formula, symmetry, method, remark, energy of mixing from Cs2GeCl3Br and Rb2GeCl3Br in the I4mm structure [meV/atom]
orthorhombic ordered Cs₁.₅Rb₀.₅GeCl₃Br, Amm2, HSE, doubtful: the cell and its end members may not have kept one structure, -0.978
CsRbGeCl3Br, Amm2, DFT-LDA, doubtful: it includes the strain energy of another functional's geometry, 2.469